DFT results

r2SCAN predicts that Ti2InC (P63/mmc) has an energy of formation of -0.78 eV per atom. r2SCAN predicts that monoclinic YO(OH) has an energy of formation of -2.87 eV per atom. r2SCAN+rVV10 gives CuNb<sub>2</sub>Te<sub>4</sub> (Pm) an energy of formation of -0.45 eV per atom. r2SCAN gives Pd<sub>3</sub>Te<sub>2</sub> (Cmcm) an energy of formation of -0.34 eV per atom. r2SCAN+rVV10 predicts that Ta5As4 (I4/m) has an energy of formation of -0.61 eV per atom. r2SCAN predicts that Sc<sub>3</sub>AsTe<sub>2</sub> (C2/c) has an energy of formation of -1.42 eV per atom. r2SCAN gives SrZnBi2 (I4/mmm, tetragonal) an energy of formation of -0.53 eV per atom. r2SCAN+rVV10 predicts that MnIr<sub>2</sub> (I4/mmm) has an energy of formation of -0.28 eV per atom.